First-principles data

Q: What does PET-OMat-S (machine-learned potential) give for TiCoCuAl in P4mm (+0.8% isotropic strain within the (001) plane)?
A: The total energy per atom referenced to zero strain is 0.620 meV per atom and the average in-plane stress (tensile positive) is 0.912 GPa.